[ωB97X-D3(BJ)] transition state of the gas-phase ligand exchange Ir(acac)(cod) + AlCl3 → Ir(cod)Cl + Al(acac)Cl2, singlet path, step 1 of 2; acac: acetylacetonate, cod: 1,5-cyclooctadiene: length of the Ir–O bond that is cleaved in the reaction = 2.10 Å, Ir-O MBO (bond broken on reaction) = 0.48, length of the Al–Cl bond that is cleaved in the reaction = 2.17 Å, Al-Cl MBO (bond broken on reaction) = 0.95, Ir–Cl separation for the bond created by the reaction = 2.61 Å, Mayer bond order of the Ir–Cl bond formed in the reaction = 0.27